First-principles data

Q: What does DFT (r2SCAN) give for CrB-type niobium monoboride (Cmcm) (+4.5% [001]/[010] shear strain)?
A: The lowest optical phonon at the zone centre (negative if imaginary) is 221.3 cm⁻¹.